Calculations on the surface reaction CH<sub>3</sub>OH* → CH<sub>2</sub>OH* + H* over Mo(321) in the presence of 1.8 adsorbed acac groups per nm² (1.67 nm² cell, acac: acetylacetonate) with harmonic transition-state theory on RPBE//rev-vdW-DF2 (remark: the layer has a lower arrangement that the search missed; any barrier to entering the layer is left out) yield a log10 of the reactive sticking coefficient at 300 °C, neglecting site blocking by the layer of -7.5.

Calculations on the reaction CH3CH2I* → C2H5* + I* on Ru(0001) precovered with 5.9 CH3 per nm² (1.02 nm² cell) with harmonic transition-state theory on r²SCAN+rVV10//rev-vdW-DF2 (remark: the same calculation in rev-vdW-DF2 missed its lab check on clean surfaces' barriers; any barrier to entering the layer is left out) yield a log10 of the reactive sticking coefficient at 300 °C, neglecting site blocking by the layer of 0.0.